First-principles data

free-standing (-111) slab of monoclinic (P21/c) Hf0.5Zr0.5O2 with 5 cation layers, Hf/Zr in alternate layers, double-sided adsorption, 6 H2O per side, cell area 44 Å² / r2SCAN+rVV10 (remark: not checked against measurements; some molecules are loosely bound and turn easily; sensitive to the arrangement of H) / magnitude of the difference between its faces' vacuum levels 0.04 eV / change in ionisation energy from the bare film (from the bulk band edge, mean of both faces) -1.62 eV
a free-standing (10-10) film of 6 cation layers cut from wurtzite (P63mc) GaN, 2×1 cell, with 2 H2O taken up on each face per 33 Å² cell / r2SCAN on r2SCAN+rVV10 geometries (remark: not checked against measurements; sensitive to the arrangement of H) / magnitude of the difference between its faces' vacuum levels 0.00 eV